compound  system  theory  remark  result
H-covered Si(111)  reaction SiH3CH3(g) + H* → SiH2CH3* + H2(g) (exchange with a surface group; the two bonds swap partners) at a surface Si atom, 1.15 nm² cell  transition-state theory on rev-vdW-DF2//r²SCAN+rVV10  not checked against measurements  log10 of the rate of crossing the barrier in s⁻¹ (from the gas at 1 Torr, per free site, 400 °C) -13.6; log10 of the rate of crossing the barrier in s⁻¹ (from the gas at 1 Torr, per free site, 600 °C) -9.8; log10 of the rate of crossing the barrier in s⁻¹ (from the gas at 1 Torr, per free site, 800 °C) -7.4; log10 of the rate of crossing the barrier in s⁻¹ (from the gas at 1 Torr, per free site, 1000 °C) -5.7
α-cristobalite SiO<sub>2</sub>(101) surface with 4.9 single silanol groups/nm²  reaction Sn-O-H* + GaMe3 → Sn-O-GaMe2* + CH4 (next cycle's ligand exchange; following O-H* + SnCl4 → O-SnCl3* + HCl and then O-SnCl3* + H2O → O-SnCl2(OH)* + HCl and then O-SnCl2(OH)* + H2O → O-SnCl(OH)2* + HCl and then O-SnCl(OH)2* + H2O → O-Sn(OH)3* + HCl; the grafted Sn is bonded to one O and one OH of the surface), 1.63 nm² cell  transition-state theory on HSE06-D3(BJ)//r²SCAN+rVV10  r2SCAN+rVV10 missed its lab check on barriers; the starting surface has a lower form  log10 of the rate of crossing the barrier in s⁻¹ (from the gas at 1 Torr, per free site, 100 °C) 2.4; log10 of the rate of crossing the barrier in s⁻¹ (from the gas at 1 Torr, per free site, 200 °C) 2.0; log10 of the rate of crossing the barrier in s⁻¹ (from the gas at 1 Torr, per free site, 300 °C) 1.7; log10 of the rate of crossing the barrier in s⁻¹ (from the gas at 1 Torr, per free site, 400 °C) 1.6; log10 of the rate constant of crossing the barrier in s⁻¹ (from the adsorbed state, 100 °C) 2.4; log10 of the rate constant of crossing the barrier in s⁻¹ (from the adsorbed state, 200 °C) 4.5
bare InP(110) surface  etch step CHF3(g) → CHF2 (on 1 P) + F (on 1 In) (CHF3 breaking its C-F bond), 1.47 nm² cell  transition-state theory on HSE06-D3(BJ)//r²SCAN+rVV10  not checked against measurements  log10 of the rate of crossing the barrier in s⁻¹ (from the gas at 1 Torr, per free site, 25 °C) -18.4; log10 of the rate of crossing the barrier in s⁻¹ (from the gas at 1 Torr, per free site, 250 °C) -9.8; log10 of the rate of crossing the barrier in s⁻¹ (from the gas at 1 Torr, per free site, 600 °C) -4.9; log10 of the rate constant of crossing the barrier in s⁻¹ (from the adsorbed state, 25 °C) -13.0; log10 of the rate constant of crossing the barrier in s⁻¹ (from the adsorbed state, 250 °C) -2.4; log10 of the rate constant of crossing the barrier in s⁻¹ (from the adsorbed state, 600 °C) 3.2
Ge(111):H with one H per top Ge  etch step (*Ge)3Ge(NH2) + HCl(g) → (*Ge)2GeCl(NH2) + *GeH (HCl breaking the Ge-Ge back bond), 1.25 nm² cell  transition-state theory on rev-vdW-DF2//r²SCAN+rVV10  r2SCAN+rVV10 missed its lab check on barriers; a higher saddle may lie on the way  log10 of the rate of crossing the barrier in s⁻¹ (from the gas at 1 Torr, per free site, 25 °C) -17.9; log10 of the rate of crossing the barrier in s⁻¹ (from the gas at 1 Torr, per free site, 250 °C) -9.1; log10 of the rate of crossing the barrier in s⁻¹ (from the gas at 1 Torr, per free site, 600 °C) -4.4; log10 of the rate constant of crossing the barrier in s⁻¹ (from the adsorbed state, 25 °C) -16.7; log10 of the rate constant of crossing the barrier in s⁻¹ (from the adsorbed state, 250 °C) -3.9; log10 of the rate constant of crossing the barrier in s⁻¹ (from the adsorbed state, 600 °C) 3.0
Si0.5Ge0.5(100)-(2×1), with one H on each dimer atom  etch step (*Ge)2(*SiH)Ge• + CF4(g) → (*Ge)2(*SiH)GeF + CF3(g) (the dangling bond taking F from CF4), 1.22 nm² cell  transition-state theory on r²SCAN+rVV10  this method missed its lab check on barriers; one random arrangement of the alloy; semilocal DFT tends to lower or remove radicals' barriers  log10 of the rate of crossing the barrier in s⁻¹ (from the gas at 1 Torr, per free site, 25 °C) -19.3; log10 of the rate of crossing the barrier in s⁻¹ (from the gas at 1 Torr, per free site, 250 °C) -9.4; log10 of the rate of crossing the barrier in s⁻¹ (from the gas at 1 Torr, per free site, 600 °C) -4.0; log10 of the rate constant of crossing the barrier in s⁻¹ (from the adsorbed state, 25 °C) -12.0; log10 of the rate constant of crossing the barrier in s⁻¹ (from the adsorbed state, 250 °C) -1.2
NH<sub>2</sub>/NH-terminated β-Si<sub>3</sub>N<sub>4</sub>(0001) (6.0 NH<sub>2</sub>/nm², 6.0 NH/nm²)  etch step (*N)2(*NH)Si(SH) + HCl(g) → (*N)2(*NH)SiCl + H2S(g) (HCl replacing SH), 1.50 nm² cell  transition-state theory on HSE06-D3(BJ)//r²SCAN+rVV10 with a CCSD(T) cluster correction  r2SCAN+rVV10 missed its lab check on barriers; a higher saddle may lie on the way; a lower path may exist; the saddle may be that of another motion  log10 of the rate of crossing the barrier in s⁻¹ (from the gas at 1 Torr, per free site, 250 °C) -12.2; log10 of the rate of crossing the barrier in s⁻¹ (from the gas at 1 Torr, per free site, 600 °C) -5.8